First-principles data

- Cl segregated at the Σ5 (210)[001] symmetric tilt grain boundary in fcc Au, solute swapped for an Au atom 1.9 Å from the plane of the boundary, one per 0.76 nm² of boundary area: r2SCAN (remark: this method missed its lab check) segregation energy ΔE_seg from a bulk Au substitutional site (negative if bound) -0.54 eV
- HfO₂ in the polar orthorhombic Pca2_1 structure with S substituted on 1.56% of the anion sites, Hf₃₂O₆₃S cell at zero stress, coherent polarization reversal along the Pbcm pathway, O ions moving across the cation planes: r2SCAN (remark: the same calculation in r2SCAN+rVV10 missed its lab check; real films switch at far lower fields) homogeneous-switching coercive field from the path's steepest slope, forward 16.9 MV/cm, intrinsic coercive field from the maximum slope of the switching path, backward 16.9 MV/cm
- intergranular diffusion of Cu along the Σ5 (001) twist grain boundary of fcc Al: PBEsol (remark: the same calculation in r2SCAN missed its lab check) relative energy of substitutional Cu, referenced to the most stable Cu state there 0.00 eV, ΔE(Cu_Al–V_Al) vs. the lowest-energy Cu configuration there 0.39 eV, excess energy of interstitial or interstitialcy Cu over the most favorable Cu state there 0.26 eV
- amorphous ternary oxide containing indium and gallium in a mole ratio of 1 to 2, O atom (bonded to 1 In and 2 Ga; 3.16 Å from the defect) at an O vacancy (charge 0; the missing O was bonded to 2 In and 1 Ga; nearest metals Ga at 1.4 Å, In at 2.1 Å, In at 2.5 Å, Ga at 2.9 Å and Ga at 3.3 Å): r2SCAN (remark: not checked against measurements; a learned potential made the glass; with the core hole its sign may differ) initial-state O 1s core-level shift (CLS) from the mean O binding energy in the defect-free film 0.16 eV, initial-state O 1s core-level shift (CLS) from the same atom's binding energy in the pristine structure 0.00 eV
- RhCl(CO)₂(a) → RhCl(CO)(a) + CO(a) on hydrogen-precovered rhodium (211) at 11.2 H nm⁻², surface cell area 1.07 nm²: optB88-vdW//rev-vdW-DF2 (remark: the same calculation in rev-vdW-DF2 missed its lab check on clean surfaces' barriers; the barrier may be too high, as the path starts above the reactants' lowest state) transition-state energy relative to the adsorbed reactant 0.39 eV, ΔΔE_TS (covered − clean, each vs. gas phase) 0.96 eV
- ZrC in Fm-3m, Re migration by the interstitial mechanism: r2SCAN Bader charge of Re in the lowest-energy configuration 0.79 e, Re magnetic moment in the lowest-energy configuration 0 Bohr magnetons, ground-state relaxation volume 28.6 Å^3, closest Re-C contact in the lowest-energy structure 1.96 Å, closest Re-Zr contact in the lowest-energy structure 2.51 Å
- amorphous Ru₅₀Ti₅₀ with one Ru atom replaced by Ag, site-averaged: PBEsol on r2SCAN geometries (remark: the same calculation in r2SCAN missed its lab check; a learned potential made the glass; only 2 sites gave a value; sites were chosen for an easy hop of the host's atom) Q − Q_self for the vacancy hop, with Ru as the self-diffusing atom (barrier difference less binding) -0.45 eV
- H-terminated Si(100)-(2×1) (one H per dimer atom), O atom (in C5H7CuO2; bonded to C and Cu; one of 2 alike) of the adsorbed product of the step Si-H* + Cu(acac)2 → Si-Cu(acac)* + Hacac, surface coverage 0.85 nm⁻²: HSE06 ΔSCF on r2SCAN+rVV10 geometries (remark: its lab check passed, but had no case like this; the product may have lower forms) O 1s core-level binding energy (CLBE, from the surface's pre-adsorption vacuum level, aligned to one measured peak) 535.61 eV
- the aqueous cleavage of the Zr-N bond of Zr(OH)3-NHZr(OH)3 (a cluster model of the oxidised surface of a nitride of Zr) by HF2⁻, 3 further explicit waters, etchant at 1 mol/L, a path on which the metal first binds the new group: PBE0-D3(BJ)/SMD//B3LYP-D4 (remark: this method missed its lab check; includes the metal's uptake of water; the metal may hold too few waters; forms with a further bridge, which can be much lower, were left out) Gibbs free energy of the product complex relative to the separated reactants at 25 °C -239.6 kJ/mol
- bare germanium (001) wafer surface, 2×1 reconstructed, reaction AsH3(g) → AsH2* + H* (dissociative adsorption; AsH2 goes to the Ge atom and H to the P atom) at the two atoms of one dimer (bare Ge and bare P), 2.56 nm² surface cell: r2SCAN+rVV10 (remark: not checked against measurements) product energy referenced to the separated reactants -1.49 eV
- O2 adsorbed on TiN(111), with a full layer of F in the places of the next N, coverage 1.08 per nm², intact: RPBE (remark: not checked against measurements; an idealized termination; a bond of the surface opens) adsorption energy (negative if bound) -1.14 eV
- a-GeS₂, one NH3 molecule, at rest in the lowest-energy site of one cell, centered 2.55 Å from the nearest atom of the pristine glass, shortest contact N–Ge 2.00 Å: r2SCAN+rVV10 (remark: a learned potential made the glass) molecular Bader charge 0.16 e, maximum bond length in the molecule 1.041 Å, greatest distance moved by any atom of the glass 0.49 Å, host strain energy 0.46 eV
- gas-phase protolysis Al(CH₃CH(CH₃)O)(CH₃O)(CH₃) + CH₃OH → Al(CH₃CH(CH₃)O)(CH₃O)₂ + CH₄: transition-state theory with Eckart tunneling on ωB97M-V//ωB97X-D3(BJ) (remark: this method missed its lab check on rates; overstated, as the saddle lies below the reactants) log₁₀ of the rate coefficient in cm³ molecule⁻¹ s⁻¹ at 100 °C in the high-pressure limit -13.7, log₁₀ of the rate coefficient in cm³ molecule⁻¹ s⁻¹ at 200 °C in the high-pressure limit -13.9, log₁₀ of the rate coefficient in cm³ molecule⁻¹ s⁻¹ at 300 °C in the high-pressure limit -14.1, log₁₀ of the rate coefficient in cm³ molecule⁻¹ s⁻¹ at 400 °C in the high-pressure limit -14.2
- amorphous In-Ga-Zn-O (In:Ga:Zn = 3:1:1), Ga atom (bonded to 4 O; 2.65 Å from the defect) at interstitial H (charge +1; as a hydroxyl; nearest metals In at 2.6 Å, Ga at 2.7 Å, In at 2.7 Å, In at 2.9 Å and In at 3.0 Å): r2SCAN (remark: not checked against measurements; a learned potential made the glass; without the cell's charged background, about 0.2 eV higher per unit of positive charge; with the core hole its sign may differ) initial-state Ga 1s core-level shift (CLS) from the mean Ga binding energy in the defect-free film 0.32 eV, initial-state Ga 1s core-level shift (CLS) from the same atom's binding energy in the pristine structure 0.29 eV
- α-aluminium oxide, Ni_Al defect, charge 0, spin 1/2, about C1 symmetry, nucleus: O with 1 Ni at 1.87 Å and 3 Al at 1.87 to 2.00 Å, 1.87 Å from the atom with the most spin: r2SCAN on HSE06 geometries (remark: in a test radical the isotropic part was over 25% off the all-electron value) ¹⁷O hyperfine coupling (Axx + Ayy + Azz)/3 2.65 MHz, ¹⁷O anisotropic HFCC A_aniso (A∥ = A_iso + 2A_aniso) 5.41 MHz
- the reaction SiCl4* → SiCl3* + Cl* on Si-terminated MnP-type RhSi(011) (axes b < a < c) precovered with 12.6 Si per nm², 1.58 nm² cell: harmonic transition-state theory on RPBE//rev-vdW-DF2 (remark: the search may have missed a lower arrangement of the layer; the saddle is mainly another motion than the bond's breaking; may be too fast, as any rise to the separated fragments isn't counted) log10 γ at 300 °C, γ = reaction probability per gas-surface collision -13.5
- freestanding HfO₂ membrane with (001) faces and 6 cation layers, derived from the polar oIII polymorph (Pca2_1), polar axis c, 1×2 cell, with 2 × (OH⁻ added on the positive face and H⁺ added on the negative face), doped with 1 N for O and 1 F for O per 52 Å² cell, dopants in the outermost cation layer at the polarization's positive face: r2SCAN on r2SCAN+rVV10 geometries (remark: the same calculation in r2SCAN+rVV10 missed its lab check; includes a lasting rearrangement of the host) ΔE_seg referenced to the centre of the slab (negative favours segregation) -1.616 eV per N
- clean Cu(111) surface, N atom (bonded to 2 C and Ge; N-C 1.44 to 1.45 Å, N-Ge 1.82 Å; one of 2 alike) of intact adsorbed Ge(NMe2)4, surface coverage 1.14 nm⁻²: RPBE ΔSCF on r2SCAN+rVV10 geometries (remark: its lab check passed, but had no case like this; the hole is probably overscreened in this small cell) N 1s core-level binding energy relative to EF (calibrated against one experimental peak) 399.42 eV
- hexagonal boron nitride, O_N–Si_B center, charge state -1, total spin S = 1/2, near-C1 symmetry, experimental lattice constants: DD-PBE0 on HSE06 geometries (remark: this charge is never the stable one) total net spin on boron atoms 0.30 electrons, total net spin on nitrogen atoms 0.14 electrons, total net spin on oxygen atoms 0.08 electrons, total net spin on silicon atoms 0.49 electrons
- amorphous In-Ga-Zn-O (In:Ga:Zn = 1:3:6), O atom (neighbours Ga at 1.85 Å (which has 4 O), Zn at 1.97 Å (3 O), Zn at 2.04 Å (5 O), Zn at 2.21 Å (4 O); 2.92 Å from the defect) at an O vacancy (charge 0; the missing O was bonded to 1 Ga and 3 Zn; nearest metals Ga at 1.6 Å, Zn at 1.6 Å, Zn at 2.1 Å, Zn at 2.4 Å and Ga at 3.4 Å), spectral broadening 1 eV, measured ZnO peak used as the energy calibration standard: LAK with a full core hole on r2SCAN geometries (remark: such values missed their lab check; a learned potential made the glass) E_onset (O K-edge, σ = 0.25 Mb) 531.97 eV, centre of gravity of the oxygen K-edge X-ray absorption spectrum over 528–548 eV 538.85 eV, O K-edge XAS peak position (1st of 4 peaks) 535.1 eV, energy position of oxygen K-edge XANES peak 2 of 4 537.6 eV, energy of the 3rd of 4 peaks in the O K-edge XAS spectrum 543.2 eV, O K-edge NEXAFS peak position (4th of 4) 546.3 eV
- amorphous ternary oxide containing gallium and zinc in a mole ratio of 5 to 1, Ga atom (bonded to 4 O; 3.88 Å from the defect) at interstitial H (charge -1; as a hydroxyl; nearest metals Ga at 2.3 Å, Zn at 2.4 Å, Ga at 2.6 Å, Ga at 3.1 Å and Zn at 3.2 Å): HSE06 on r2SCAN geometries (remark: such values missed their lab check; a learned potential made the glass; metals trap two of the electrons) ⁷¹Ga quadrupolar coupling constant C_Q 16.7 MHz
- an extra Ca atom in amorphous Zr2Al2O7, Fermi level at mid-gap: HSE06 on r2SCAN geometries (remark: not checked against measurements; a learned potential made the glass) preferred charge state 2 e
- reaction AlI3* → AlI2* + I* on Al-terminated θ-CuAl2(001) precovered with 2.2 dmap per nm², 1.83 nm² cell, dmap: 1-dimethylamino-2-propoxide: harmonic transition-state theory on rev-vdW-DF2 (remark: this method missed its lab check on clean surfaces' barriers; the surface itself rearranges; any barrier to entering the layer is left out; may be too fast, as any rise to the separated fragments isn't counted) log10 γ (reaction probability per gas-phase collision with the surface, no blocking by the layer, 300 °C) 0.0
- nickel monoaluminide in Pm3̄m, C atoms dispersed at random in the lattice interstices, 2.8 per 100 host sites, initial site from a DFT search: r2SCAN on PBEsol geometries (remark: the interstitials may not be on their most stable site; many interstitials left their starting site) ΔE per interstitial when the relaxation is started instead from the site chosen by a machine-learned potential -0.02 eV
- (0001) face of beta-Si₃N₄ carrying 6.0 OH and 6.0 NH groups per square nanometer, etch step (*N)2SiF2 + HF(g) → (*N)SiF3 + *NH (HF breaking the Si-N back bond; once the site has reacted with 1 HF; the site also has a dative bond to *NH2), 1.50 nm² surface cell: r2SCAN+rVV10 (remark: the surface is metastable, as it has a lower form) ZPE correction to the reactant adsorption energy 0.08 eV, ΔZPE of reaction, from isolated reactants to product 0.13 eV
- amorphous ternary oxide containing indium and zinc in a mole ratio of 1 to 3, O atom (bonded to 4 Zn; 3.56 Å from the defect) at interstitial H (charge -1; as a hydroxyl; nearest metals Zn at 2.5 Å, In at 2.5 Å, Zn at 2.6 Å, In at 2.7 Å and Zn at 2.7 Å): r2SCAN (remark: not checked against measurements; a learned potential made the glass; it may ionize in a larger cell; metals trap two of the electrons, and in HSE06 such forms are almost never as stable as charge +1; without the cell's charged background, about 0.2 eV higher per unit of positive charge; with the core hole its sign may differ) initial-state O 1s core-level shift (CLS) from the mean O binding energy in the defect-free film -0.24 eV, initial-state O 1s core-level shift (CLS) from the same atom's binding energy in the pristine structure -0.06 eV
- amorphous InGaZnO4 of low density (5.24 g/cm³), metal atom (of those within 4 Å) whose 1s level changes most at an O vacancy (charge +2): LAK ΔSCF on r2SCAN geometries (remark: not checked against measurements; a learned potential made the glass; without the cell's charged background, about 0.2 eV higher per unit of positive charge; some sites aren't minima in HSE06; most sites include a lasting rearrangement of the glass) avg. ΔBE(Zn 2p) (21 Zn sites, vs. mean Zn BE of the defect-free film) 0.59 eV, Zn 2p binding energy minus its mean value in the defect-free film (minimum over 21 Zn sites) -0.75 eV, Zn 2p binding energy minus its mean over Zn atoms in the defect-free film, highest of 21 sites where the atom in question is Zn 1.29 eV, average Zn 2p binding energy shift of the 12 Zn atoms coordinated by 3 O, with respect to the Zn average in the defect-free film 0.77 eV
- zinc-blende SiGe in F4̄3m, Y_Si defect, an ordered alloy, charge 0, spin 1/2, about Cs symmetry, nucleus: Ge with 4 Si at 2.39 to 2.42 Å, 3.19 Å from the atom with the most spin, mean of 2 alike: DD-PBE0 on HSE06 geometries (remark: sensitive to the k-mesh) local spin population from Voronoi analysis 0.019 electrons
- the aqueous cleavage of the Ge-Si bond of GeH2(OH)-SiH3 (a cluster model of SiGe) by water (helped by H3PO4), 3 further explicit waters, etchant at 1 mol/L, an alternative to the lowest path found, direct path with no adduct: ωB97M-V/SMD//B3LYP-D4 (remark: this method missed its lab check; ωB97M-V's barriers for Ge and SiGe are far above those from measured etch rates) maximum Gibbs energy rise from the reactants or any minimum to a later transition state at 25 °C 181.1 kJ/mol
- gas-phase ligand exchange Rh(acac)(cod) + Al(CH3)2Cl → Rh(cod)Cl + Al(acac)(CH3)2, acac: acetylacetonate, cod: 1,5-cyclooctadiene: ωB97M-V//ωB97X-D3(BJ) (remark: not checked against measurements) molar reaction enthalpy ΔrH at T = 298 K -40.9 kJ/mol, ΔGr at 1 bar and 100 °C -43.9 kJ/mol, ΔGr at 1 bar and 200 °C -45.2 kJ/mol, ΔGr at 1 bar and 300 °C -46.6 kJ/mol, ΔGr at 1 bar and 400 °C -48.0 kJ/mol
- fluorinated anatase TiO₂ (101) surface bearing 5.2 terminal F/nm² and 5.2 bridging F/nm², after 0.9 O/nm² were each substituted by 2 F, reaction O(surface) + 2 HF(g) → 2 F(surface) + H2O(g), 1.16 nm² surface cell: r2SCAN+rVV10 (remark: not checked against measurements; a rebuilt layer, which a real surface needn't reach) mean energy of reaction for building up this coverage from zero -0.28 eV
- Mn at the Σ7 (321)[-111] symmetric tilt grain boundary in bcc Mo, substituting for Mo, 2.69 solute atoms per nm²: r2SCAN (remark: the solute changed the boundary's structure; the functionals differ on the solute's moment) Mn solute magnetic moment 2.65 Bohr magnetons